{"compound": "GaN (P63mc) with Ge on 2.08% of the N sites (9.2×10²⁰ cm⁻³)", "system": "periodic array of neutral dopants, at the undoped r2SCAN lattice, no spin-orbit coupling", "method": "LAK on r2SCAN geometries", "remark": "not checked against measurements; the valence band edge is ill-defined", "calculated mean energy of the majority-spin Ge p level in the gap (above the valence band edge) [eV]": 0.68, "calculated bottom of the majority-spin Ge p level in the gap (above the valence band edge) [eV]": 0.57, "calculated top of the majority-spin Ge p level in the gap (above the valence band edge) [eV]": 0.74, "filling of the majority-spin Ge p level in the gap [%]": 100, "share on Ge of the majority-spin Ge p level in the gap [%]": 29}
{"compound": "Sb (single atom) / free-standing 1L h-BN with one V_B", "method": "RPBE on r2SCAN+rVV10 geometries", "remark": "the same calculation in r2SCAN+rVV10 missed its lab check", "binding energy (at its deepest site, against the free atom, positive if bound) [eV]": 7.52, "energy relative to an adatom on the pristine sheet (at its deepest site) [eV]": -7.63}
{"compound": "(2×1)-O/Mo(110) with 1/2 ML of O at 3-fold sites", "system": "butanethiol adsorbed, 1.12 nm² cell", "method": "transition-state theory on rev-vdW-DF2//r2SCAN+rVV10", "remark": "not checked against measurements", "Arrhenius activation energy of molecular desorption (250 °C) [eV]": 1.20, "log10 of the rate constant of molecular desorption in s⁻¹ (150 °C)": 3.5, "log10 of the rate constant of molecular desorption in s⁻¹ (250 °C)": 6.3, "log10 of the rate constant of molecular desorption in s⁻¹ (350 °C)": 8.1, "log10 of the rate constant of molecular desorption in s⁻¹ (450 °C)": 9.4}
{"compound": "conversion of adsorbed CH3N(CH2)NH2 and adsorbed oxygen into adsorbed CH3N(CH)NH2 and adsorbed OH on W(110)", "method": "optB88-vdW//rev-vdW-DF2", "remark": "not checked against measurements", "reaction energy (each species adsorbed separately) [eV]": 0.61}
{"compound": "Si-terminated IrSi(011) with one Ir atom 3.5 Å below the surface replaced by Br", "system": "axes b < a < c", "method": "rev-vdW-DF2", "remark": "this method missed its lab check on pure metals; a whole plane shifted sideways, so it may depend on the slab's size; metastable, as a structure with a displaced host atom lies lower", "substitution energy (Br taken from gaseous HBr minus ½ H2, Ir returned to solid Ir) [eV]": 3.79}
{"compound": "4H-silicon carbide", "space_group": "P6_3mc", "system": "(v(C)–Mg(Si)) defect complex, 4H polytype, charge -1, spin 1/2, on the hexagonal site of C and the quasi-cubic site of Si, about Cs symmetry, nucleus: Si with 4 C at 1.88 to 1.89 Å, 6.26 Å from the atom with the most spin, mean of 2 alike", "method": "PBEsol on HSE06 geometries", "remark": "the isotropic part lacks core polarization", "isotropic ²⁹Si hyperfine coupling a [MHz]": -16.2, "axial ²⁹Si hyperfine coupling b (A∥ = a + 2b) [MHz]": -1.09}
{"compound": "3C-SiC (F-43m) with N on 3.7% of the C sites (1.8×10²¹ cm⁻³)", "system": "periodic array of neutral dopants, at the undoped r2SCAN lattice, no spin-orbit coupling", "method": "LAK on r2SCAN geometries", "remark": "not checked against measurements", "band velocity relative to the undoped band's (corrected for the array's band folding, at the Fermi surface)": 0.99, "spectral weight kept by the unfolded band (at the Fermi surface) [%]": 95, "share of the band on N (at the Fermi surface) [%]": 2.8, "share of the band on the replaced atom before doping (at the Fermi surface) [%]": 1.1}
{"compound": "Ru(0001) (clean surface)", "system": "surface Ru atom (bonded to 9 Ru, and to Al of the adsorbate; level with the adsorbate-free surface's top heavy atom; one of 2 alike) beside reacted AlCl3 (split into AlCl2 (on Ru) and Cl (on Ru)), coverage 0.99 per nm²", "method": "PBEsol ΔSCF on r2SCAN+rVV10 geometries", "remark": "its lab check passed, but had no case like this; other products may be lower", "core-level Ru 3d5/2 binding energy (from the Fermi level, calibrated to one measured line) [eV]": 279.49, "core-level Ru 3d5/2 binding-energy shift (relative to the substrate's own line) [eV]": -0.51}
{"compound": "*BF2 → *BF + *F over Ir(211)", "method": "rev-vdW-DF2", "B-F distance in the transition state (breaking bond) [Å]": 2.07, "magnitude of the transition state's imaginary frequency (rigid slab) [cm-1]": 290, "net Bader charge on the adsorbate in the transition state [e]": -0.21, "zero-point correction to the forward barrier [eV]": -0.04}
{"compound": "CH3CH2CH2CH adsorbed on Si-terminated C54-TiSi2(111)", "method": "rev-vdW-DF2", "net Bader charge on the adsorbate [e]": -1.31, "work function change on adsorption (one adsorbate per 1.36 nm²) [eV]": -0.33, "highest harmonic wavenumber of the adsorbate [cm-1]": 3001}
{"compound": "amorphous InGaZnO4 surface with OH at an areal density of 6.9 nm⁻²", "system": "O atom (in AlClHO; bonded to H and Al, and to Zn of the surface) of the adsorbed product of the step O-AlCl2* + H2O → O-AlCl(OH)* + HCl (earlier: AlCl3 monomer binds at O-H and loses Cl as HCl), coverage 0.86 per nm²", "method": "r2SCAN ΔSCF on r2SCAN+rVV10 geometries", "remark": "its lab check passed, but had no case like this; one small patch, and a learned potential made the glass; the surface is metastable, as it has a lower form; the product may have lower forms", "core-level O 1s binding energy (from the vacuum level of the adsorbate-free surface, calibrated to one measured line) [eV]": 536.67, "core-level O 1s binding-energy shift (relative to the substrate's own line) [eV]": 2.13, "initial-state part of the O 1s shift (relative to the substrate's own line) [eV]": 0.48, "final-state (screening) part of the O 1s shift (relative to the substrate's own line) [eV]": 1.65}
{"compound": "gas-phase reaction ScCl3(NCMe) → ScCl3 + MeCN", "system": "NCMe: acetonitrile", "method": "a collision-limit estimate on ωB97M(2)//PBE0-D3(BJ)", "remark": "not checked against measurements", "log10 of an upper bound on the high-pressure rate constant in s⁻¹ (200 °C)": 2.2, "log10 of an upper bound on the high-pressure rate constant in s⁻¹ (300 °C)": 4.8, "log10 of an upper bound on the high-pressure rate constant in s⁻¹ (400 °C)": 6.7}